* tetragonal GaAlN₂ (space group P4/nmm), under +4.5% shear between [110] and [001]: HSE06 calculated band gap 3.14 eV